{"formula": "Mn₂AsPSe₈", "sg": "P1̄", "xc": "DFT-r2SCAN", "DOS near EF (about ±0.4 eV) [states/eV per atom]": 0.281, "electron spin polarization in an energy window around EF [%]": 9.37, "maximum local spin moment [Bohr magnetons]": 3.094}
{"formula": "SiGe", "sg": "Iba2", "xc": "TPSS", "DOS near EF (about ±0.4 eV) [states/eV per atom]": 0.171}